DFT results

Calculations on SiPb (#225) with revPBE yield a density of states at the Fermi level of 0.619 states/eV per atom and a Fermi-surface average of vF of 13.13 10⁵ m/s. With r²SCAN+rVV10, we obtain for NbMoSe3S (#156) (-1.5% equibiaxial strain in (0001)) a density of states at the Fermi level of 0.465 states/eV per atom.